First-principles data

- Co2Ga2Ge (P-3m1): PET-OMat-S (machine-learned potential) elastic stiffness coefficient c44 71.05 GPa, Poisson's ratio (Voigt–Reuss–Hill average) 0.283, polycrystalline P-wave velocity 5.420 km s⁻¹, vt (polycrystal) 2.982 km s⁻¹, θD from the mean sound velocity 412.9 K
- Mn2Co4AlSn (R-3m), on the lattice of Mn2Co4AlGe: PET-OMat-S (machine-learned potential) elastic stiffness coefficient c44 99.29 GPa, Poisson's ratio (Voigt–Reuss–Hill average) 0.296, polycrystalline P-wave velocity 6.666 km s⁻¹, vt (polycrystal) 3.588 km s⁻¹, θD from the mean sound velocity 526.2 K
- Cr3N2 (R-3c): SevenNet-0 (machine-learned potential) elastic stiffness coefficient c44 69.66 GPa, Poisson's ratio (Voigt–Reuss–Hill average) 0.382, polycrystalline P-wave velocity 6.969 km s⁻¹, vt (polycrystal) 3.046 km s⁻¹, θD from the mean sound velocity 488.6 K
- BAl2N2As (P3m1): SevenNet-0 (machine-learned potential) elastic stiffness coefficient c44 44.63 GPa, Poisson's ratio (Voigt–Reuss–Hill average) 0.336, polycrystalline P-wave velocity 7.804 km s⁻¹, vt (polycrystal) 3.883 km s⁻¹, θD from the mean sound velocity 567.2 K
- CoWSb2 (P63/mmc): DFT (PBEsol) elastic stiffness coefficient c44 131.7 GPa, Poisson's ratio (Voigt–Reuss–Hill average) 0.288, polycrystalline P-wave velocity 4.854 km s⁻¹, vt (polycrystal) 2.647 km s⁻¹, θD from the mean sound velocity 335.6 K
- ZrAu5Ag2 (I4/mmm): EAM (force field) elastic stiffness coefficient c44 42.92 GPa, Poisson's ratio (Voigt–Reuss–Hill average) 0.415, polycrystalline P-wave velocity 3.211 km s⁻¹, vt (polycrystal) 1.222 km s⁻¹, θD from the mean sound velocity 157.4 K
- Sc2RhCu (Fm-3m): HSE06 hybrid DFT elastic stiffness coefficient c44 44.00 GPa, Poisson's ratio (Voigt–Reuss–Hill average) 0.343, polycrystalline P-wave velocity 5.231 km s⁻¹, vt (polycrystal) 2.558 km s⁻¹, θD from the mean sound velocity 333.2 K
- MgTiTe2 (P6_3/mmc), in the unit cell of MgZrTe2: r2SCAN meta-GGA elastic stiffness coefficient c44 32.62 GPa, Poisson's ratio (Voigt–Reuss–Hill average) 0.241, polycrystalline P-wave velocity 4.156 km s⁻¹, vt (polycrystal) 2.427 km s⁻¹, θD from the mean sound velocity 272.9 K